Mg4SrBa [Imm2] by TM => density of states within about 0.2 eV of the Fermi energy 0.883 states/eV per atom
BiN2F5 [Immm] by r2SCAN+D3(BJ) (remark: without LO-TO splitting) => highest optical phonon frequency at Γ 2420 cm^-1
Ti3Si4C7 [R3m] by HSE06 => stiffness matrix element C13 97.02 GPa, stiffness matrix element C33 428.9 GPa, stiffness matrix element C44 33.14 GPa, Hill-averaged Poisson ratio 0.325
CdSnO3 [R3c] by PET-OMat-S (machine-learned potential) => θD from elastic constants 447.1 K
In2AlAs2Bi [Imm2] by r²SCAN (remark: metallic, and in good metals electrons carry most of the heat; the lattice part leaves out scattering by electrons, so may be too high) => wavenumber of the lowest-lying optical phonon at the Brillouin zone centre (negative if imaginary) 36.35 cm^-1, isotropic average of the lattice thermal conductivity tensor at 300 K 9.759 W m-1 K-1, mean κ_lat of the monoisotopic crystal at T = 300 K 9.767 W m-1 K-1
CsSr2O6I [R-3] by r2SCAN+D4 (remark: doubtful) => directionally averaged hole effective mass (harmonic mean) 3.351 mₑ
RhAl3S6 [R-3], +1.6% uniaxial strain along [0001], other dimensions held by PBEsol (remark: doubtful) => mean high-frequency relative permittivity 11.41, directionally averaged long-wavelength refractive index 3.378
IrPbCsH6 [P3m1] by PET-OMAD-S (machine-learned potential) (remark: without LO-TO splitting) => highest optical phonon frequency at Γ 2013 cm^-1
Ag2SiSe3 [P21/c], -3.6% axial strain in the [010] direction by r2SCAN50 => calculated band gap Eg 4.36 eV
MoTi2Si6 [C222] by PBEsol => density of states within about 0.2 eV of the Fermi energy 0.286 states/eV per atom, modulus of rigidity (Hill average) 144.1 GPa, E_Hill 339.2 GPa, Hill-averaged Poisson ratio 0.177, polycrystalline longitudinal sound velocity 8.661 km/s, S-wave velocity of the polycrystalline material 5.426 km/s
AgTlSe2 [R-3m], +2.4% biaxial strain in the (11-20) plane, other dimensions held by r²SCAN => density of states within about 0.2 eV of the Fermi energy 0.638 states/eV per atom, average vF 4.508 10⁵ m/s, total energy per atom referenced to zero strain 10.71 meV per atom, mean in-plane stress σ∥ (positive = tensile) 2.727 GPa
BeMg3As2O [P4/mmm] by TPSS => volume per atom 18.9 Å³ per atom
SrLi2I4 [C2/m], with the lattice vectors of Li2CaI4 by HSE06 => mean nearest-neighbour (NN) spacing 2.788 Å, average Sr-site bond length (6 nearest neighbors) 3.252 Å
GaAl2PtSr2 [P-6m2] by OFR2 => ΔHf -0.62 eV per atom
Hg2Cd3MgSe2Te4 [P1] by HSE06 => calculated band gap Eg 1.13 eV
ZrHgTe2 [R-3m] by PET-OMAD-S (machine-learned potential) => ΔHf -0.64 eV per atom
pyrochlore Ta2Ca2O7 by PBEsol (remark: without LO-TO splitting) => highest optical phonon frequency at Γ 899 cm^-1
Zn7S4TeSe2 [Cm] by r²SCAN => ΔHf -0.87 eV per atom
Zr4AsN2S [P-6m2] by r²SCAN => density of states within about 0.2 eV of the Fermi energy 0.380 states/eV per atom
NiFe5 [P4/mmm], +1.5% axial strain in the [001] direction by HISS (remark: not the ground state; doubtful: the cells may be in different spin or electronic states, so their differences needn't come from the stated change) => density of states within about 0.2 eV of the Fermi energy 0.357 states/eV per atom, spin polarization near the Fermi level -35.88 %, largest local spin magnetic moment μ_spin 3.251 Bohr magnetons, total energy per atom referenced to zero strain -10.50 meV per atom, σ_uniaxial (tensile > 0) 0.873 GPa
Sn3AlV4Ta4 [P2/m] by r²SCAN => volume per atom 16.9 Å³ per atom
NiPb2F6 [P-3] by r2SCAN+rVV10 => directionally averaged hole effective mass (harmonic mean) 3.985 mₑ, largest local spin magnetic moment μ_spin 1.744 Bohr magnetons
CsNa2Bi [R-3m] by MS-PBEl => volume per atom 43.8 Å³ per atom
ScLuLa2O6 [P21/c] by r²SCAN => volume per atom 14.0 Å³ per atom
HfSi3O8 [Immm] by PBEsol => average distance d_avg from Hf to the 6 nearest atoms 2.012 Å
Ca2AuSb [Fm-3m] by rSCAN => volume per atom 26.3 Å³ per atom
Cu2GeSTeSe [P21] by PET-MAD-S 1.6 (machine-learned potential) => bulk modulus K 63 GPa
K2TlCsI4 [P2/m] by r²SCAN => average electron effective mass 0.59 mₑ
RuIr3 [Pmmm] by WC (remark: doubtful: it includes the strain energy of another functional's geometry) => E − E(I4/mmm) 7.54 meV per atom
SrPt2GeAl [I-4m2] by PBEsol => volume per atom 19.6 Å³ per atom
Ni2BaP2 [I4/mmm] by HSE06 (remark: without LO-TO splitting) => highest optical phonon frequency at Γ 339 cm^-1
PbSe2 [I4/mcm], +1.5% axial strain in the [100] direction by LDA => volume per atom 25.6 Å³ per atom